DFT results

At the r2SCAN meta-GGA level, Bi diffusing by the vacancy mechanism in cubic molybdenum (Mo) (No. 229) (substitutional on the Mo site, paired with V_Mo) shows a Q_B(Bi, TS) from Bader charge analysis of -0.37 e, a magnetic moment of Bi at the transition state of 0 Bohr magnetons, a transition-state relaxation volume of 1.0 Å³ and a shortest Bi-Mo interatomic distance at the saddle point of 2.78 angstrom.